DFT (r2SCAN) predicts that interstitial F at the coincidence interface of Pnma NiSi(010) with Ta-terminated WC-type TaN(0001) (interfacial solute density of one atom per 1.42 nm², 5:19 surface cells in coincidence at 7.4°, TaN side strained by 3.5% and -3%) (remark: not checked against measurements; an idealized interface, with no sites tried inside the TaN) has a segregation energy from an interstitial site in bulk NiSi (negative if bound) (most stable site) of -2.51 eV.